| Crystal | System | Method | Remark | C_Q(¹⁷O) [MHz] | η (EFG) |
|---|---|---|---|---|---|
| amorphous InGaZnO4 | O atom (bonded to 1 In and 3 Zn; 3.25 Å from the defect) at interstitial H (charge -1; as H on metal; nearest metals Ga at 1.7 Å, Zn at 1.7 Å, Zn at 2.8 Å, Ga at 3.1 Å and Zn at 3.2 Å) | DFT (r2SCAN) | such values missed their lab check; a learned potential made the glass; usually not the lowest form at this charge | 2.73 | 0.60 |